Within r2SCAN-D4//ωB97X-D3(BJ), the gas-phase dissociative ionization e⁻ + iPrCpH → C8H11 (SMILES C[C](C)C1=CC=CC1) + H⁺ + 2 e⁻ (parent molecule: 1-isopropylcyclopentadiene) is found to have a thermochemical threshold energy at 0 K of 16.51 eV.

Within RPBE on r2SCAN+rVV10 geometries, one Zn atom on free-standing single-layer h-BN from which one hexagonal ring of six atoms is removed (remark: the same calculation in r2SCAN+rVV10 missed its lab check) is found to have a binding energy (at its deepest site, against the free atom, positive if bound) of 1.66 eV and an energy relative to an adatom on the pristine sheet (at its deepest site) of -1.76 eV.

the gas-phase dissociative ionization e⁻ + SiH2(PH3) → SiH(PH3) + H⁺ + 2 e⁻ was studied in PBE0-D3(BJ)//ωB97X-D3(BJ) (remark: not checked against measurements), where its thermochemical threshold energy at 0 K equals 16.69 eV.

Within transition-state theory on r2SCAN+rVV10, the reaction C4H12NSi* + H2O → C4H13NOSi + H* at a full inhibitor layer of bis(dimethylamino)dimethylsilane (bound by SiMe2(NMe2)2 → SiC4H12N* + C2H6N*; 1.3 per nm²) on W(110) (clean surface) (surface cell area 1.48 nm², p = 10 Pa) (remark: this method missed its lab check on layers' densities and losses; the loss may only thin the layer) is found to have a log10 of the net rate per site in s⁻¹, ignoring competing reactions (150 °C) of -5.7, a log10 of the net rate per site in s⁻¹, ignoring competing reactions (250 °C) of -0.9, a log10 of the net rate per site in s⁻¹, ignoring competing reactions (350 °C) of 2.0 and a log10 of the net rate per site in s⁻¹, ignoring competing reactions (450 °C) of 2.1.

A Ga atom (neighbours O at 1.88, 1.91, 2.06 and 2.08 Å; H at 1.60 Å; nearest metal Ga at 3.05 Å; 1.58 Å from the defect) at an O vacancy holding two H (charge 0; as two H on metals; the missing O was bonded to 3 Ga; nearest metals Ga at 1.6 Å, Ga at 2.1 Å, Ga at 2.8 Å, Ga at 2.9 Å and Zn at 3.3 Å) in amorphous phase of InGaZnO4 (3 K/ps quench) was studied in LAK ΔSCF on r2SCAN geometries (remark: not checked against measurements; a learned potential made the glass; includes a lasting rearrangement of the glass), where its core-level Ga 2p binding-energy shift (relative to its element's mean in the defect-free film) equals 0.00 eV.

gaseous BBr3(CO)⁻ (doublet, anion of: tribromo(carbonyl)boron) was studied in ωB97X-D3(BJ), where its Hirshfeld charge on the B atom equals -0.02 e, its least positive Hirshfeld charge on one Br atom equals -0.24 e, its most positive Hirshfeld charge on one Br atom equals -0.22 e, its Hirshfeld charge on the carbonyl ligand equals -0.30 e, its Hirshfeld spin population on the B atom equals 0.12 and its lowest Hirshfeld spin population on one Br atom equals 0.01.

Within PBEsol with a finer k-mesh on r2SCAN+rVV10 geometries, a short-circuited metal-insulator-metal stack (metal: Pt(111), insulator: wurtzite Al0.67Sc0.33N(0001)) (8 cation planes thick, ordered alloy with zigzag chains of the rarer cation, fcc Pt strained to fit the film, abrupt single-domain model, with 1/3 N added for each outermost cation at its top interface, polarized away from the top interface) (remark: the same calculation in HSE06 missed its lab check) is found to have an electron barrier (interface that the polarization points away from) of 1.90 eV, an electron barrier (interface that the polarization points toward) of 1.79 eV, a hole barrier (interface that the polarization points away from) of 0.90 eV and a hole barrier (interface that the polarization points toward) of 1.01 eV.

A surface O atom (bonded to H and Hf, and to Si of the adsorbate; 0.6 Å above the adsorbate-free surface's top heavy atom) beside reacted SiMe3Cl (split into C3H9Si (on O) and Cl (on Hf)) on hydroxylated m-HfO2(-111) with terminal and bridging OH coverages of 2.3 and 2.3 nm⁻² (surface coverage 0.76 nm⁻²) was studied in PBEsol ΔSCF on r2SCAN+rVV10 geometries (remark: its lab check passed, but had no case like this; other products may be lower), where its core-level O 1s binding energy (from the vacuum level of the adsorbate-free surface, calibrated to one measured line) equals 538.13 eV and its core-level O 1s binding-energy shift (relative to the substrate's own line) equals 2.78 eV.

Within r2SCAN, wurtzite AlN co-doped with Mg (16.7% of cation sites) and Hf (16.7% of cation sites) ((0001) film, biaxial strain ε = -1%, one quasi-random cation arrangement in an Al32Mg8Hf8N48 cell) (remark: not checked against measurements) is found to have a static permittivity perpendicular to c (at fixed strain) of 8.81 and a static permittivity along c (at fixed strain) of 11.38.

the decomposition of chemisorbed or physisorbed SiCl3N(CH3)2 to surface-bound SiCl2N(CH3)2 and Cl on Ni/Si-terminated NiSi(111) was studied in RPBE//rev-vdW-DF2 (remark: the saddle is mainly another motion than the bond's breaking), where its energy of the transition state relative to the gas-phase reactant equals 1.06 eV.

Within r2SCAN, Ta-Si divacancy in TaSi2 (P6222) (remark: this method missed its lab check on diffusion in compounds) is found to have an effective formation energy (stoichiometric crystal at 300 °C) of 3.93 eV.

An O atom (neighbours Zn at 1.92 Å (which has 3 O), Zn at 1.99 Å (4 O), Zn at 2.02 Å (4 O), In at 2.20 Å (6 O); 2.75 Å from the defect) at an O vacancy (charge +1; the missing O was bonded to 1 In and 3 Zn; nearest metals Zn at 1.6 Å, In at 2.1 Å, Zn at 2.1 Å, Zn at 2.5 Å and Zn at 3.1 Å) in amorphous In-Zn mixed oxide with a molar In-to-Zn ratio of 1:3 was studied in HSE06 on r2SCAN geometries (remark: a learned potential made the glass; it may ionize in a larger cell; this form is never the stable one in HSE06), where its net s spin on the atom (in its PAW sphere) equals 0.005 electrons and its net p spin on the atom (in its PAW sphere) equals 0.035 electrons.

The (001) face of orthorhombic rhodium silicide (Rh2Si) (No. 62) (outer planes as cut: Rh/Rh/Si/Rh at depths of 0.0/1.0/1.3/2.0 Å, axes: 5.5 × 3.9 × 7.4 Å) was studied in rev-vdW-DF2 (remark: not checked against measurements), where its work function equals 4.60 eV.

The reaction O-H* + MoCl5 → O-MoCl4* + HCl at a full inhibitor layer of aniline (bound by aniline + OH* → C6H6N* + H2O; 2.3 per nm²) on hydroxylated monoclinic ZrO2 (-111) surface with a bridging OH density of 4.5 nm⁻² (1.33 nm² supercell) was studied in rev-vdW-DF2//r2SCAN+rVV10 (remark: not checked against measurements; from a constrained structure, not a true saddle), where its transition-state energy (relative to the separated reactants) equals -0.26 eV, its activation barrier (from the adsorbed state) equals 1.24 eV and its shift of the transition-state energy by the inhibitor (inhibited less uninhibited surface, each at its best site) equals 1.44 eV.

Within rev-vdW-DF2, CHOH* on Mo(321) is found to have a shortest bond from adsorbate C to surface Mo of 2.23 Å, a shortest bond from adsorbate O to surface Mo of 2.21 Å, a C-H bond length within the adsorbate of 1.10 Å, a C-O bond length within the adsorbate of 1.50 Å and a O-H bond length within the adsorbate of 1.00 Å.

the gas-phase reaction P(SH)3 → P(SH)2 + SH was studied in a collision-limit estimate on ωB97M(2)//PBE0-D3(BJ) (remark: not checked against measurements), where its log10 of an upper bound on the high-pressure rate constant in s⁻¹ (200 °C) equals -10.2, its log10 of an upper bound on the high-pressure rate constant in s⁻¹ (300 °C) equals -5.3 and its log10 of an upper bound on the high-pressure rate constant in s⁻¹ (400 °C) equals -1.8.

Y-doped rutile TiO2 with 2 Y replacing Ti and 1 O vacancy per 8 formula units (min-energy config. found, (110) film, 0% biaxial strain, SG Imm2, ideal rutile axes, a ≤ b) was studied in PBEsol (remark: the same calculation in r2SCAN+rVV10 missed its lab check; for one orientation of the dopants; r2SCAN+rVV10 missed a lab check of how strain shifts anatase's soft mode; undoped rutile TiO2 comes out much too soft), where its soft-mode frequency along a equals 244 cm-1, its soft-mode frequency along b equals 244 cm-1, its soft-mode frequency along c equals 120 cm-1, its soft-mode share of the ionic permittivity along a equals 0.32, its soft-mode share of the ionic permittivity along b equals 0.32 and its soft-mode share of the ionic permittivity along c equals 0.27.

Within rev-vdW-DF2, Ge on Sn's site in free-standing monolayer SnS (puckered) is found to have a most stable charge with Fermi level in mid gap of 0.00 e.

Within r2SCAN, V_O with NH added, near the amorphous SiO2/amorphous InGaZnO4 interface (3.3 Å deep in a-InGaZnO4, measured from interface 1) (remark: one site in one model; includes a wider rearrangement of the stack; a lower structure may be missing; the passivant doesn't stay bonded at the defect; an unsure charge correction; not checked against measurements) is found to have a passivation reaction energy (negative if exothermic) exchanging atoms with N2 molecules and H2 molecules (Fermi level at mid-gap of amorphous InGaZnO4) of 1.61 eV and a passivation reaction energy (negative if exothermic) from NH3, releasing H2 (Fermi level at mid-gap of amorphous InGaZnO4) of 2.60 eV.

Within r2SCAN, a Zn atom (bonded to 5 O; to 6 O without the defect; 2.51 Å from the defect) at an O vacancy (charge 0; the missing O was bonded to 1 In and 3 Zn; nearest metals In at 1.7 Å, Zn at 2.0 Å, Zn at 2.3 Å, Zn at 2.5 Å and Zn at 3.4 Å) in amorphous In-Ga-Zn oxide (In:Ga:Zn = 3:1:2) (remark: such values missed their lab check; a learned potential made the glass; it may ionize in a larger cell) is found to have a quadrupole coupling C_Q of ⁶⁷Zn of 26.3 MHz and a field-gradient asymmetry η of 0.25.

The reaction As (adatom) + Ge (top layer) → As (top layer) + Ge (adatom) (an adatom's exchange into the top layer) on clean Ge(001)-2×1 (2.56 nm² cell) was studied in RPBE//r2SCAN+rVV10 (remark: not checked against measurements), where its reaction energy equals -0.09 eV and its reaction energy (to the product, at the best site found) equals -0.30 eV.

octafluorocyclobutane adsorbed on amorphous Si3N4 with 4.3 NH2 and 4.3 NH per nm² (0.86 intact molecules per nm²) was studied in ωB97M-V//r2SCAN+rVV10 (remark: not checked against measurements; one small patch, and a learned potential made the glass; the surface is metastable, as it has a lower form), where its adsorption energy (negative if bound) equals -0.57 eV.

[CH3][N]1[SiH]2[N]([CH3])[C]12[CH3] adsorbed on Ir(111) was studied in rev-vdW-DF2 (remark: this method missed its lab check on binding energies; a pose with a barely broken bond is lower; some starts fell apart, so it may be short-lived), where its harmonic free energy of adsorption at 10 Pa (200 °C) equals -2.29 eV, its harmonic free energy of adsorption at 10 Pa (300 °C) equals -1.94 eV and its harmonic free energy of adsorption at 10 Pa (400 °C) equals -1.59 eV.

polar orthorhombic (Pca21) Hf0.5Zr0.5O2 with Sc on 6.25% of the cation sites and compensating vacancies on 1.56% of the O sites ((111) layer under equibiaxial strain of +1%, one Hf15Zr15Sc2O63 special quasi-random cell, domain-wall-free switching through Pbcm with oxygen displaced across the cation layers) was studied in r2SCAN+rVV10, where its mean travel of the anions relative to the cations equals 0.724 Å and its effective charge of an anion over its travel equals -2.02 e.